Simulation summary

the barium zirconium niobium oxide Ba3ZrNb5O12 (space group No. 129) was studied in r²SCAN, where its volume equals 14 Å³ per atom.